Simulation summary

When the (0001) surface of Gd5Si3O12N (P63/m) is calculated with r2SCAN, the surface energy is 1.03 J/m2.
When the (20-1) MnAg3In2 surface (Pm, #6) is calculated with r2SCAN, the surface energy is 0.71 J/m2.
When the (001) surface of AcAsS (P4mm) is calculated with r2SCAN, the surface energy is 0.56 J/m2.
We ran r2SCAN+rVV10 on the (11-2) NbTe2I2 surface (C2/m, #12) and found that its surface energy is 0.18 J/m2.